Computed values

We ran GGA-PBEsol on ordered Ta₀.₅Nb₀.₅C [No. 187] (-1.6% isotropic strain within the (0001) plane) and found that its D(E) averaged from about 0.2 eV below to about 0.2 eV above EF is 0.745 states/eV per atom and its Fermi velocity averaged over the Fermi surface is 3.685 10⁵ m/s.
We ran GGA-PBEsol on orthorhombic lanthanum scandate (-1% isotropic strain within the (001) plane) and found that its electron effective mass is 1.19 m_e.